DFT results

BEEF-vdW run on Zr4AgZn (P4/mmm), (110) surface, 9.2 Å film finished: work function = 4.1 eV
HISS run on RuRh2 (I4/mmm), (001) surface, 17.0 Å film (remark: doubtful: it includes the strain energy of another functional's geometry) finished: E_surf = 2.7 J/m2
LDA run on Ti2Ga3 (P4/m) (remark: doubtful: it includes the strain energy of another functional's geometry) finished: formation enthalpy = -0.5 eV per atom
optB86b-vdW run on LaRhC2 (P41), Pd_Rh center, 1 in every 8 substituted (remark: doubtful: it includes the strain energy of another functional's geometry) finished: ΔE_sub = 0.5 eV
r²SCAN run on NiZnAs (F-43m) finished: a-axis length = 5.613 Å
PBEsol run on (110)-oriented MgTiIrGa surface (F-43m), 15.3-Å-thick slab finished: work function = 4.1 eV
PBEsol run on ordered Hf0.5Zr0.5N (P-6m2), Nb_Hf center, 1 in every 9 substituted finished: average DOS within approximately ±0.4 eV of the Fermi level = 0.263 states/eV per atom
HSE06 run on Nb4ZnAlC2 (P-6m2), N substituting for C, 1 in 8 finished: ΔE_sub = -0.6 eV